Calculated properties

With HSE06, we obtain for RbMnCl3 (rubidium manganese trichloride) [Pm-3m] a calculated band-gap energy of 5.36 eV.

With HSE06, we obtain for C2H4N8O2Zn [C2/c] a calculated band-gap energy of 5.64 eV.

Calculations on Sr2CaPd4Bi3 [P-4m2] with r²SCAN+rVV10 yield a calculated band-gap energy of 0.00 eV.

With HSE06, we obtain for TlAgNpS3 [Cmcm] a calculated band-gap energy of 1.84 eV.